Calculations on huanzalaite (MgWO4) (applied [100]–[010] shear of +3.38%) with PBEsol (remark: without LO-TO splitting) yield a highest phonon wavenumber at q = 0 (without LO–TO splitting) of 903 cm-1. In experiments on unstrained MgWO4 (wolframite, P2/c), the highest zone-centre phonon is 916.8 cm⁻¹ (highest Raman-active mode (Ag); infrared modes not listed, Raman spectroscopy).

With r2SCAN+SOC, we obtain for FrAu3S2 (P-3m1) a formation energy from the elements of -0.55 eV per atom.

With SevenNet-0 (machine-learned potential), we obtain for Zn2Hg4TeSe5 (Cm, monoclinic) a θD from elastic constants of 141.3 K.

Calculations on the Sc-La-Ag-Cu compound ScLaAgCu (F-43m, cubic) with LDA yield a formation energy from the elements of -0.12 eV per atom.

Calculations on CuCdAlS3 (copper cadmium aluminum sulfide) (Cm, monoclinic) with r²SCAN yield an incompressibility of 76 GPa.

With MS2, we obtain for NbVB4 (niobium vanadium boride) (Pmma, orthorhombic) (2/2 SL) a formation energy from the elements of -0.68 eV per atom.

With rVV10, we obtain for Pb2In2STe4 (R3m, rhombohedral) a cell volume per atom of 32.7 Å³/atom.

Calculations on ZnSnF6 (zinc tin fluoride) (R-3, rhombohedral) with QSGW yield a calculated electronic band gap of 10.14 eV.

With HSE06+D3(BJ), we obtain for Ba2AsPS6 (R3, rhombohedral) a lowest zone-centre optic mode frequency (negative when imaginary) of -70.20 cm-1.

Calculations on ordered Cs0.25Li0.75Cl (Cmmm, orthorhombic) with rev-vdW-DF2 yield a calculated electronic band gap of 4.26 eV.

With PET-OMAD-S (machine-learned potential), we obtain for the Sr-Pd-Pt-Ag compound SrPd2Pt2Ag (Imm2, orthorhombic) a polycrystalline shear wave velocity of 2.061 km s⁻¹ and a θD from elastic constants of 263.0 K.

With PBEsol, we obtain for Li4TiSnO6 (lithium titanium tin oxide) (C2/m, monoclinic) a formation energy from the elements of -2.29 eV per atom.

Calculations on Ga6AsSb5 (Pmm2, orthorhombic) with PET-MAD-S 1.6 (machine-learned potential) yield a θD from elastic constants of 260.9 K.

Calculations on the Zr-Cu-Ag compound ZrCuAg (P4/nmm, tetragonal) with PBEsol yield a C33 of 165.6 GPa, a C44 of 65.83 GPa, an orientationally averaged unscreened plasma frequency of 4.084 eV, a Drude plasma frequency for light polarized in the basal plane of 4.216 eV, a Drude plasma frequency for light polarized along c of 3.807 eV and a mean ρ0 × λ over crystal directions of 14.70 10⁻¹⁶ Ω m².

Calculations on KIrS2 (P-3m1) with PBEsol yield an incompressibility of 78 GPa.

Calculations on CrAg3Te4 (chromium silver telluride) (P-43m, cubic) with PET-OMat-S (machine-learned potential) yield a cell volume per atom of 35.1 Å³/atom.